According to rev-vdW-DF2, cubic Mg3PbSe4 (magnesium lead selenide) (space group P-43m, cubic) has a cell volume per atom of 31 A^3/atom.

According to DFT-LDA, beta-LiPb (space group Pm-3m, cubic) has a density of states within about 0.2 eV of the Fermi energy of 0.337 states/eV per atom and an average vF of 14.14 10⁵ m/s.